Computed values

N at the Cu/TaN coincidence phase boundary, (111) plane of Cu against the Ta-terminated (0001) plane of WC-type TaN, energetically preferred site, 0.66 nm² of interface per solute atom, 4:3 surface cells matched at 30°, mismatch strain of -0.6% and -0.6% taken up by TaN by r²SCAN (remark: an idealized interface, with no sites tried inside the TaN) → shortest N-Cu distance from the solute 1.90 Å, shortest N-Ta distance from the solute 2.03 Å, atoms-in-molecules (AIM) charge of the N solute atom -1.52 e, volume of the Voronoi polyhedron around the N solute 9.0 Å3